We ran r2SCAN on a neutral C vacancy in Hf2CN (space group R3m) (supercell size: 28 atoms) and found that its density of states within about 0.4 eV of the Fermi level is 0.379 states/eV per atom. We ran PBEsol on ZrVPt6 (space group P4/mmm) and found that its density of states within about 0.4 eV of the Fermi level is 0.732 states/eV per atom, its spin polarisation near the Fermi level is 63.22 % and its largest spin moment on one atom is 1.375 μB. When a neutral La vacancy (14-fold site) in Mg3La4 (space group Cmmm) (supercell size: 28 atoms) is calculated with optB88-vdW, the density of states within about 0.4 eV of the Fermi level is 1.384 states/eV per atom. When Sn substituting for Hf in HfTa5N6 (space group P-3m1) (1 in 4) is calculated with MS0, the density of states within about 0.4 eV of the Fermi level is 0.296 states/eV per atom. We ran r2SCAN on Ga substituting for Zn in Ir3Zn2 (space group R-3m) (1 in 14) and found that its density of states within about 0.4 eV of the Fermi level is 0.626 states/eV per atom. We ran HSE06 on Ti4TaAl5 (space group P2/m) and found that its density of states within about 0.4 eV of the Fermi level is 0.527 states/eV per atom. When Bi on the Ir site (site 1 of 2) in Ir2Si (space group Pnma) (substitution level 1/16) is calculated with r2SCAN, the density of states within about 0.4 eV of the Fermi level is 0.498 states/eV per atom. We ran PBEsol on Mg on the In site in PdAu2In (space group I-4m2) (substitution level 1/8) and found that its density of states within about 0.4 eV of the Fermi level is 0.338 states/eV per atom.